Computed values

[r2SCAN meta-GGA] amorphous InGaZnO4 (a-InGaZnO4), O atom (bonded to 3 In and 1 Ga; 3.83 Å from the defect) at an O vacancy (charge +2; the missing O was bonded to 3 In and 1 Ga; nearest metals Ga at 2.2 Å, In at 2.2 Å, In at 2.3 Å, In at 2.6 Å and Ga at 3.4 Å) (remark: such values missed their lab check; a learned potential made the glass): quadrupole coupling C_Q of ¹⁷O = 2.66 MHz, field-gradient asymmetry η = 0.58